Calculations on MgCu2-type YNi2 with r²SCAN yield a shear modulus of 51 GPa and a Young's modulus of 134 GPa.

Calculations on PaB2 (P6/mmm, hexagonal) (non-spin-polarized) with r²SCAN yield a shear modulus of 203 GPa and a Young's modulus of 455 GPa.

With r²SCAN, we obtain for Ni6Ge2As (P-62m) (no spin) a shear modulus of 40 GPa and a Young's modulus of 111 GPa.

Calculations on Cs2Al5F17 (Cmmm, orthorhombic) with r2SCAN+rVV10 yield a shear modulus of 53 GPa and a Young's modulus of 131 GPa.